Calculations on an F atom (bonded to Xe) of intact adsorbed XeF2 on clean anatase-TiO₂(101) slab (adsorbed at an areal density of 0.86/nm²) with r2SCAN ΔSCF on r2SCAN+rVV10 geometries (remark: not checked against measurements; at best metastable, as a reacted form is lower; less sure, as electrons probably drifted into a level that the hole pulls down) yield a chemical shift ΔEb of the fluorine 1s binding energy relative to fluorine bonded to xenon in XeF₂ vapour of -0.40 eV and a screening contribution to the F 1s binding energy shift with respect to F bound to Xe in gaseous XeF₂ of -1.65 eV. With PBEsol ΔSCF on r2SCAN+rVV10 geometries, we obtain for an F atom (in F5W; bonded to W; F-W 1.87 Å) of the adsorbed product of the step WF6 → WF5* + F* on adsorbate-free wurtzite-type ZnO(101̄0) (adsorbed at an areal density of 0.75/nm²) (remark: not checked against measurements; the product may have lower forms; less sure, as electrons probably drifted into a level that the hole pulls down) a chemical shift ΔEb of the fluorine 1s binding energy relative to fluorine bonded to tungsten in WF₆ vapour of -3.18 eV. With HSE06 ΔSCF on r2SCAN+rVV10 geometries, we obtain for an F atom (bonded to Ta; F-Ta 1.84 Å) of intact adsorbed TaF5 on H-terminated Si(100)-(2×1) (one H per dimer atom) (adsorbed at an areal density of 0.85/nm²) (remark: not checked against measurements) a F 1s CLS relative to gas-phase TaF₅ (F bonded to Ta, averaged over 5 atoms) of -1.64 eV. With r2SCAN ΔSCF on r2SCAN+rVV10 geometries, we obtain for an F atom (bonded to Al of the surface; one of 2 alike) of reacted XeF2 (split into Xe (on Al) and 2 × F (on Al)) on clean AlN(101̄0) slab (adsorbed at an areal density of 1.08/nm²) (remark: not checked against measurements; other products may be lower) a chemical shift ΔEb of the fluorine 1s binding energy relative to fluorine bonded to xenon in XeF₂ vapour of -2.27 eV, a F 1s CLS in the initial-state approximation, relative to F bonded to Xe in isolated XeF₂ molecules of -1.71 eV and a screening contribution to the F 1s binding energy shift with respect to F bound to Xe in gaseous XeF₂ of -0.56 eV. Calculations on an F atom (bonded to Hf of the surface) of intact adsorbed ClF3 on fluorinated monoclinic HfO₂(1̄11) surface (18.3 F/nm²) (adsorbed at an areal density of 0.76/nm²) with r2SCAN ΔSCF on r2SCAN+rVV10 geometries (remark: not checked against measurements; the surface is metastable, as it has a lower form; partly dissociated, with a bond stretched by over 18%; a bond of the surface opens) yield a F 1s XPS peak shift on the binding-energy scale (zero at F bonded to Cl in gas-phase ClF₃, with its heavy neighbor 1.71 Å away) of -0.71 eV, an initial-state part of the F 1s shift (relative to F bonded to Cl in gaseous ClF3, 1.71 Å from its heavy neighbour) of 0.83 eV and a final-state (screening) part of the F 1s shift (relative to F bonded to Cl in gaseous ClF3, 1.71 Å from its heavy neighbour) of -1.54 eV. With r2SCAN ΔSCF on r2SCAN+rVV10 geometries, we obtain for an F atom (bonded to H, and to Si of the surface) of intact adsorbed HF on adsorbate-free β-Si₃N₄(101̄0) (adsorbed at an areal density of 0.76/nm²) (remark: not checked against measurements; at best metastable, as a reacted form is lower; less sure, as electrons probably drifted into a level that the hole pulls down) a chemical shift ΔEb of the fluorine 1s binding energy relative to fluorine bonded to hydrogen in HF vapour of 1.60 eV and a screening contribution to the F 1s binding energy shift with respect to F bound to H in gaseous HF of -2.62 eV.